NdFe4Al8 (I4/mmm): calculated and measured properties

Lattice constant a: expt.: 8.78 Å (ThMn12 type, X-ray diffraction) | calculated: PBEsol 8.653 Å; PBE 8.78 Å
Lattice constant c: expt.: 5.04 Å (ThMn12 type, X-ray diffraction) | calculated: PBEsol 4.964 Å; PBE 5.037 Å